Computed values

Calculations on an ultrathin sheet of GaS in R$\bar{3}$m (2 monolayers) with CHGNet 0.3.0+D3(BJ) (machine-learned potential) yield an energy of cleavage of 0.4 J m⁻².
Calculations on an ultrathin sheet of CaBiS$_2$F in P4/nmm (thickness 1 layer) with r²SCAN+D3(BJ)-ATM yield an energy of cleavage of 0.5 J m⁻².
Calculations on a sheet of WMoSe4 in Pmmn (4 layers) with DFT (LDA) yield an energy of cleavage of 0.3 J m⁻².
Calculations on an ultrathin sheet of α-SnO in P4/nmm (2 monolayers) with PBE+D3(BJ) yield an energy of cleavage of 0.6 J m⁻².
With r²SCAN+D3(BJ), we obtain for an ultrathin sheet of Bi$_3$SbTe$_6$ in Pm (thickness 1 layer) an energy of cleavage of 0.3 J m⁻².
With PBE+D3(BJ), we obtain for an ultrathin sheet of SbAsP$_2$ in P1 (thickness 1 layer) an energy of cleavage of 0.7 J m⁻².
With PBE+D3(BJ), we obtain for an ultrathin sheet of VSe$_2$ in P$\bar{3}$m1 (2 monolayers) (remark: not the ground state) an energy of cleavage of 0.6 J m⁻².
Calculations on a sheet of YTaSe6 in Pm, No. 6 (2 layers) with PBE+D3(BJ) (remark: doubtful) yield an energy of cleavage of 0.5 J m⁻².
With SevenNet-0+D3(BJ) (machine-learned potential), we obtain for an ultrathin sheet of BO$_2$N in Pmm2 (thickness 1 layer) an energy of cleavage of 0.1 J m⁻².
Calculations on an ultrathin sheet of MnBi$_2$Te$_4$ in R$\bar{3}$m (2 monolayers) with PET-OMat-S+D3(BJ) (machine-learned potential) yield an energy of cleavage of 0.4 J m⁻².
Calculations on an ultrathin sheet of Ti$_3$SnSe$_8$ in P$\bar{3}$m1 (2 monolayers) with PBE+D3(BJ) yield an energy of cleavage of 0.5 J m⁻².
Calculations on an ultrathin sheet of BiSbTe$_3$ in R3m (2 monolayers) with PBEsol+D3 (remark: doubtful: it includes the strain energy of another functional's geometry) yield an energy of cleavage of 0.6 J m⁻².